ideal beta-cristobalite SiO2, +2.4% [001] uniaxial strain, lateral dimensions fixed
functional: Vashishta (force field)
E_strain: 1.998 meV/atom
uniaxial stress (tension positive): 1.527 GPa

ordered WSe1.5S0.5 (space group Cm, #8), ε_biax = -3% in the (100) plane
functional: HSE06@PBE
computed VBM–CBM gap: 1.43 eV

MgCd2ZnO4 (space group P3m1, #156)
functional: GGA-PBE
hole effective mass m_h* harmonically averaged over directions: 0.351 m₀

NbTa2 (space group P-3m1, #164)
functional: PET-OMat-S (machine-learned potential)
cell volume per atom: 18.3 Å³ per atom

Ge2As2Te5 (space group P-3m1)
functional: rev-vdW-DF2
cell volume per atom: 27.6 Å³ per atom

W3MoSe6Te2 (space group Pmm2, #25)
functional: PET-OMat-S+D3(BJ) (machine-learned potential)
G_VRH: 33.62 GPa
aggregate Young's modulus Y (VRH): 83.14 GPa
polycrystalline Poisson's ratio ν (Hill average): 0.236

TiMoN2 (space group P3m1)
functional: PET-OMat-S (machine-learned potential)
lowest zone-center optical phonon frequency (negative if imaginary): 121.5 cm⁻¹

HfOS (space group P213, #198)
functional: r²SCAN
cell volume per atom: 15.3 Å³ per atom

TmAg2B2C (space group I4/mmm, #139)
functional: GGA-PBE
ρ: 8.249 g/cc
mean nearest-neighbor separation: 1.970 Å
a-axis length: 3.810 Å
c lattice constant: 11.60 Å
mean Ag-site bond distance (CN = 4): 2.400 Å

Hf4NbN5 (space group I4/mmm), +1.2% biaxial strain in the (100) plane
functional: GGA-PBE
remark: doubtful
DOS within ~0.2 eV of E_F: 0.342 states/eV per atom

GeSiO4 (space group C2), at 3 GPa
functional: rigid-ion Morse (force field)
cell volume per atom: 14.9 Å³ per atom

LiBeSb (space group P63/mmc, #194)
functional: PET-MAD-S 1.6 (machine-learned potential)
C44: 10.40 GPa
polycrystalline Poisson's ratio ν (Hill average): 0.241
longitudinal sound velocity v_l (polycrystalline): 4.410 km s⁻¹
S-wave velocity of the polycrystalline material: 2.576 km s⁻¹
Debye temperature (elastic): 314.9 K

Ni3Ag3Sn2 (space group P4mm, #99), shear strain of +1.5% between the [110] and [001] directions
functional: vdW-DF-cx
computed VBM–CBM gap: 0.00 eV

alpha-PbF2 (space group Pnma)
functional: WC
computed E_g^dir: 4.468 eV
measured: PbF2 (CaF2 type, Fm-3m): band gap = 5.0 eV (approximate)

Ca5Fe4NO13 (space group Pm, #6)
functional: r²SCAN
maximum spin magnetic moment on a single atom: 4.000 Bohr magnetons

BiTeCl (space group P63mc, #186)
functional: r2SCAN+D3(BJ)
lowest zone-center optical phonon frequency (negative if imaginary): 19.02 cm⁻¹

RuRhNi (space group I4mm)
functional: PET-OMat-S (machine-learned potential)
C44: 166.8 GPa
polycrystalline Poisson's ratio ν (Hill average): 0.271
longitudinal sound velocity v_l (polycrystalline): 6.085 km s⁻¹
S-wave velocity of the polycrystalline material: 3.411 km s⁻¹
Debye temperature (elastic): 481.3 K

CaPbTi2S6 (space group P4/mmm, #123)
functional: PET-OMat-S (machine-learned potential)
E_form: -1.06 eV/atom

CrSiTe3, two-dimensional (2D) nanosheet
functional: HSE
maximum spin magnetic moment on a single atom: 3.441 Bohr magnetons

In2GaAl2P5 (space group R3m, #160), +1.2% strain applied along the [1-100] axis
functional: r²SCAN
static ε_r: 11.2

HfZr2SiO8 (space group Pmm2), on the lattice of HfZr2TiO8
functional: GGA-PBE
computed E_g^dir: 1.442 eV

TiTaRuPt (space group Pmmm, #47)
functional: PET-OMat-S (machine-learned potential)
lowest zone-center optical phonon frequency (negative if imaginary): 89.20 cm⁻¹

Mn2CuAl (space group Pmmm, #47)
functional: MACE-MPA-0 (machine-learned potential)
bulk modulus K: 129 GPa

TlAlO2 (space group Fd-3m, #227)
functional: PBE+SOC
computed VBM–CBM gap: 1.74 eV